First-principles data

Calculations on the AlAs1−xSbx (x = 0.3125)–AlxGa1−xP (x = 0.9375) heterointerface, strained to GaAs (001) with HSE06+SOC yield a barrier height for electrons going from AlAs0.6875Sb0.3125 to Al0.9375Ga0.0625P of -0.371 eV, a barrier height for holes going from AlAs0.6875Sb0.3125 to Al0.9375Ga0.0625P of 0.952 eV, a theoretical Eg(AlAs0.6875Sb0.3125) of 1.29 eV and a theoretical Eg(Al0.9375Ga0.0625P) of 1.87 eV. With a dielectric-dependent hybrid+SOC, we obtain for Sr0.5Pb0.5TiO3/Sr0.5Pb0.5Zr0.5Ti0.5O3 on Sr0.5Pb0.5Zr0.25Ti0.75O3(001) (remark: this method failed a lab check: barrier for electrons) a barrier height for electrons going from Sr0.5Pb0.5TiO3 to Sr0.5Pb0.5Zr0.5Ti0.5O3 of 0.649 eV. Calculations on the ZnxCd1−xSe (x = 0.1875)–Hg0.5625Zn0.125Cd0.25Mg0.0625S0.4375Se0.5625 heterointerface, strained to Zn0.25Cd0.75Se (001) with HSE06+SOC yield a barrier height for electrons going from Zn0.1875Cd0.8125Se to Hg0.5625Zn0.125Cd0.25Mg0.0625S0.4375Se0.5625 of -0.544 eV, a barrier height for holes going from Zn0.1875Cd0.8125Se to Hg0.5625Zn0.125Cd0.25Mg0.0625S0.4375Se0.5625 of -0.104 eV, a theoretical Eg(Zn0.1875Cd0.8125Se) of 1.49 eV and a theoretical Eg(Hg0.5625Zn0.125Cd0.25Mg0.0625S0.4375Se0.5625) of 0.842 eV. With HSE06+SOC, we obtain for the InAs1−xPx (x = 0.875)–InxAl1−xAs (x = 0.3125) heterointerface, strained to GaAs0.75Sb0.25 (001) a barrier height for electrons going from InAs0.125P0.875 to In0.3125Al0.6875As of 0.604 eV, a barrier height for holes going from InAs0.125P0.875 to In0.3125Al0.6875As of 0.0378 eV, a theoretical Eg(InAs0.125P0.875) of 1.26 eV and a theoretical Eg(In0.3125Al0.6875As) of 1.90 eV. With HSE06+SOC, we obtain for the ZnxCd1−xSe (x = 0.4375)–Cd0.0625Mg0.9375S0.6875Se0.3125 heterointerface, strained to Zn0.375Cd0.625Se (001) a barrier height for electrons going from Zn0.4375Cd0.5625Se to Cd0.0625Mg0.9375S0.6875Se0.3125 of 1.01 eV, a barrier height for holes going from Zn0.4375Cd0.5625Se to Cd0.0625Mg0.9375S0.6875Se0.3125 of 0.959 eV, a theoretical Eg(Zn0.4375Cd0.5625Se) of 1.67 eV and a theoretical Eg(Cd0.0625Mg0.9375S0.6875Se0.3125) of 3.64 eV. Calculations on the InxGa1−xAs (x = 0.9375)–GaAs1−xSbx (x = 0.9375) heterointerface, strained to Al0.1875Ga0.8125Sb (001) with HSE06+SOC yield a barrier height for electrons going from In0.9375Ga0.0625As to GaAs0.0625Sb0.9375 of 0.774 eV, a barrier height for holes going from In0.9375Ga0.0625As to GaAs0.0625Sb0.9375 of -0.521 eV, a theoretical Eg(In0.9375Ga0.0625As) of 0.223 eV and a theoretical Eg(GaAs0.0625Sb0.9375) of 0.476 eV. With HSE06+SOC, we obtain for the In0.8125Al0.1875As0.1875P0.8125–In0.875Ga0.125As0.9375P0.0625 heterointerface, strained to InP (001) a barrier height for electrons going from In0.8125Al0.1875As0.1875P0.8125 to In0.875Ga0.125As0.9375P0.0625 of -0.592 eV, a barrier height for holes going from In0.8125Al0.1875As0.1875P0.8125 to In0.875Ga0.125As0.9375P0.0625 of -0.502 eV, a theoretical Eg(In0.8125Al0.1875As0.1875P0.8125) of 1.52 eV and a theoretical Eg(In0.875Ga0.125As0.9375P0.0625) of 0.426 eV. With a dielectric-dependent hybrid+SOC, we obtain for the β-(InxGa1−x)2O3 (x = 0.25)–β-Ga2O3 heterointerface, strained to β-In0.25Ga1.75O3 (001) a barrier height for electrons going from β-In0.5Ga1.5O3 to β-Ga2O3 of 0.237 eV, a theoretical Eg(β-In0.5Ga1.5O3) of 4.56 eV and a theoretical Eg(β-Ga2O3) of 4.80 eV. With HSE06+SOC, we obtain for the ZnxCd1−xSe (x = 0.0625)–CdxMg1−xSe (x = 0.0625) heterointerface, strained to Zn0.125Cd0.875Se (001) a barrier height for electrons going from Zn0.0625Cd0.9375Se to Cd0.0625Mg0.9375Se of 1.12 eV, a barrier height for holes going from Zn0.0625Cd0.9375Se to Cd0.0625Mg0.9375Se of 0.689 eV, a theoretical Eg(Zn0.0625Cd0.9375Se) of 1.41 eV and a theoretical Eg(Cd0.0625Mg0.9375Se) of 3.22 eV. Calculations on the InxGa1−xAs (x = 0.8125)–In0.6875Al0.3125As0.5P0.5 heterointerface, strained to InP (001) with HSE06+SOC yield a barrier height for electrons going from In0.8125Ga0.1875As to In0.6875Al0.3125As0.5P0.5 of 0.612 eV, a barrier height for holes going from In0.8125Ga0.1875As to In0.6875Al0.3125As0.5P0.5 of 0.420 eV, a theoretical Eg(In0.8125Ga0.1875As) of 0.421 eV and a theoretical Eg(In0.6875Al0.3125As0.5P0.5) of 1.45 eV. Calculations on the InAs1−xPx (x = 0.25)–InxGa1−xAs (x = 0.75) heterointerface, strained to In0.6875Ga0.3125As (001) with HSE06+SOC yield a barrier height for electrons going from InAs0.75P0.25 to In0.75Ga0.25As of -0.0858 eV, a barrier height for holes going from InAs0.75P0.25 to In0.75Ga0.25As of -0.0443 eV, a theoretical Eg(InAs0.75P0.25) of 0.561 eV and a theoretical Eg(In0.75Ga0.25As) of 0.431 eV. Calculations on the InAs1−xPx (x = 0.625)–InxAl1−xAs (x = 0.625) heterointerface, strained to In0.625Al0.375As (001) with HSE06+SOC yield a barrier height for electrons going from InAs0.375P0.625 to In0.625Al0.375As of 0.218 eV, a barrier height for holes going from InAs0.375P0.625 to In0.625Al0.375As of -0.0317 eV, a theoretical Eg(InAs0.375P0.625) of 0.947 eV and a theoretical Eg(In0.625Al0.375As) of 1.13 eV. With HSE06+SOC, we obtain for the ZnxCd1−xS (x = 0.1875)–GaAs heterointerface, strained to GaAs (110) (remark: this method failed a lab check: barrier for electrons) a barrier height for electrons going from Zn0.1875Cd0.8125S to GaAs of 0.476 eV. Calculations on In0.125Al0.25Ga0.625As/GaAs0.625Sb0.375 on GaAs0.625Sb0.375(110) with HSE06+SOC yield a barrier height for electrons going from In0.125Al0.25Ga0.625As to GaAs0.625Sb0.375 of 0.106 eV, a barrier height for holes going from In0.125Al0.25Ga0.625As to GaAs0.625Sb0.375 of -0.422 eV, a theoretical Eg(In0.125Al0.25Ga0.625As) of 1.07 eV and a theoretical Eg(GaAs0.625Sb0.375) of 0.757 eV. With HSE06+SOC, we obtain for the GaSb–AlxGa1−xSb (x = 0.9375) heterointerface, strained to GaSb (001) a barrier height for electrons going from GaSb to Al0.9375Ga0.0625Sb of 0.414 eV, a barrier height for holes going from GaSb to Al0.9375Ga0.0625Sb of 0.420 eV, a theoretical Eg(GaSb) of 0.589 eV and a theoretical Eg(Al0.9375Ga0.0625Sb) of 1.42 eV. Calculations on Cd0.3125Mg0.6875Te/MgTe on Cd0.8125Mg0.1875Te(110) with HSE06+SOC yield a barrier height for electrons going from Cd0.3125Mg0.6875Te to MgTe of 0.376 eV, a barrier height for holes going from Cd0.3125Mg0.6875Te to MgTe of 0.225 eV, a theoretical Eg(Cd0.3125Mg0.6875Te) of 2.31 eV and a theoretical Eg(MgTe) of 2.91 eV.